DFT results

rev-vdW-DF2 gives a sheet of PtTe a near-Fermi-level density of states (DOS, window half-width ≈ 0.2 eV) of 0.628 states/eV per atom. rev-vdW-DF2 gives a nanosheet of TiSe2 (titanium diselenide) (two layers, parallel, Se over Se) a near-Fermi-level density of states (DOS, window half-width ≈ 0.2 eV) of 0.318 states/eV per atom and a bilayer E_bind per unit area of 0.248 J/m2. LDA gives a nanosheet of HfSeTe (two layers, turned 180°, Te over Hf) a near-Fermi-level density of states (DOS, window half-width ≈ 0.2 eV) of 0.239 states/eV per atom. LDA predicts that a sheet of NbNBr (two layers, parallel, Br over Nb) has a near-Fermi-level density of states (DOS, window half-width ≈ 0.2 eV) of 1.294 states/eV per atom.